DFT results

| Compound | Case | Theory | Remark | Stable charge with the Fermi level at the VBM of Si [e] | Stable charge with the Fermi level at the CBM of Si [e] |
|---|---|---|---|---|---|
| S on Si's site near the interface of SiO2 on Si(001) (model 3) | 3.7 Å from interface 1 on the Si side | HSE06 | one site in one model; shallow levels aren't counted | 1 | 0.00 |
| interstitial Si near the interface of Si4O5N2 on Si(001) | 1.6 Å into the Si from interface 1, bonded to 5 Si at charge +2, bonded to 4 Si at charge -1 | HSE06 | one site in one model; shallow levels aren't counted; the defect moves or rebonds away from this site; its depth differs with its charge | 2 | 0.00 |